| Compound | Symmetry | Functional | Remark | Formation energy per atom [eV atom⁻¹] | expt. |
|---|---|---|---|---|---|
| nickel ditelluride | R3̄m | r2SCAN | doubtful: it includes the strain energy of another functional's geometry | -0.19 | NiTe2 (P-3m1): formation enthalpy -21 kcal/mol (298 K) |
| BaIrGa₂ | Cmmm | SevenNet-0 (machine-learned potential) | - | -0.48 | - |
| Ti₂Ru₂In | P4/mbm | PBEsol | - | -0.32 | - |
| MgPtGa | I4mm | WC | doubtful: it includes the strain energy of another functional's geometry | -0.64 | - |
| NpPt2Ge2 | I4/mmm | MACE-MPA-0 (machine-learned potential) | not the ground state | -0.47 | - |
| ScNiNO | Pmmm | r2SCAN | - | -1.75 | - |
| KMg₄As₃ | R3̄m | MACE-MPA-0 (machine-learned potential) | - | -0.63 | - |
| Hf₂Zr₂NbS₁₀ | P3m1 | rev-vdW-DF2 | - | -1.59 | - |